DFT results

Crystal	Space group	System	Method	Remark	Result
Au8SnSi	P-42m	-	DFT-HSE06	-	near-Fermi-level density of states (DOS, window half-width ≈ 0.4 eV) 0.119 states/eV per atom; highest Gamma-point phonon wavenumber of the calculated cell 321.2 1/cm
ZrSn2S2Se4	C2/m	-	rev-vdW-DF2	without LO-TO splitting	highest Γ-point phonon frequency 285 1/cm
Y2Ag2Te	P-6m2	on the lattice of Y2Cu2Te	DFT-HSE06	without LO-TO splitting	highest Γ-point phonon frequency 313 1/cm
CaCl2-type platinum(IV) oxide	-	-3% axial strain in the [001] direction	SG4	-	average volume per atom 10.5 Å^3/atom